Simulation summary

Q: What does SCAN give for barium calcium gold antimonide (BaCaAuSb) [F-43m]?
A: The computed band-gap energy is 0.7 eV.

Q: What does HSE give for the Ti-In compound Ti5In [P-62m] (+0.5% isotropic strain within the (0001) plane)?
A: The computed band-gap energy is 0.0 eV.

Q: What does DD-r2SCANH give for Sn2HfSiO6 [R3]?
A: The computed band-gap energy is 3.6 eV.

Q: What does HSE give for Y3PdIn2 [P-3m1]?
A: The computed band-gap energy is 0.0 eV.

Q: What does MS2 give for Hf3TiCN3 [Pm-3m]?
A: The computed band-gap energy is 0.0 eV.

Q: What does DD-PBE0 give for indium gallium telluride (InGaTe5) [I-4]?
A: The computed band-gap energy is 1.4 eV.

Q: What does GGA-PBEsol give for SrSnHgO2Cl2 [Cm]?
A: The computed band-gap energy is 2.2 eV.

Q: What does HSE give for Ba4PCl5 [Immm]?
A: The computed band-gap energy is 2.4 eV.